Simulation summary

Crystal	Case	Theory	Remark	Result
P21/c ZrO2 with 12.5% of the cations replaced by Y and 12.5% by Nb	unstressed, disorder represented by a single Zr24Y4Nb4O64 quasirandom cell	r2SCAN	not checked against measurements	theoretical band gap (counting any defect levels) 3.32 eV
polar orthorhombic (Pca21) Hf0.5Zr0.5O2 with Te on 12.5% of the cation sites	stress-free, one quasi-random Hf14Zr14Te4O64 cell, uniform polarization reversal with oxygen crossing the cation planes, through Pbcm	HSE06 on r2SCAN+rVV10 geometries	-	theoretical band gap (at the transition state) 4.44 eV
Be and Sn co-doped wurtzite GaN (12.5% and 12.5% of cation sites, respectively)	unstressed, disorder represented by a single Ga36Be6Sn6N48 quasirandom cell	HSE06	this method missed its lab check	theoretical band gap (counting any defect levels) 2.39 eV
Al-substituted m-phase Hf0.5Zr0.5O2 (P21/c) with an Al cation fraction of 6.25% and a compensating O-vacancy fraction of 1.56%	epitaxially strained to the (111) plane of the polar phase at -1% biaxial strain, in its own lowest-energy orientation, single Hf15Zr15Al2O63 SQS	PBEsol	not checked against measurements; the monoclinic phase is strongly distorted	theoretical band gap (counting any defect levels) 4.11 eV
zinc-blende AlN co-doped with 8.33% Mg on the cation sublattice and 8.33% O on the anion sublattice	unstressed, disorder represented by a single Al44Mg4N44O4 quasirandom cell	HSE06 on r2SCAN+rVV10 geometries	this method missed its lab check	theoretical band gap (counting any defect levels) 4.36 eV
perovskite SrTiO3 with 3 La for Sr and 3 Al for Ti in 8 formula units	one quasi-random cell, stress-free, space group P1	HSE06 on r2SCAN+rVV10 geometries	not checked against measurements	theoretical band gap 3.45 eV
P21/c HfO2 with 12.5% of the cations replaced by Ce	unstressed, disorder represented by a single Hf28Ce4O64 quasirandom cell	HSE06	not checked against measurements	theoretical band gap (counting any defect levels) 4.07 eV
zinc blende AlN with compensating vacancies on 2.08% of the cation sites and compensating vacancies on 2.08% of the N sites	stress-free, Al47N47 cell	LDA	the same calculation in HSE06 missed its lab check	theoretical band gap (counting any defect levels) 0.31 eV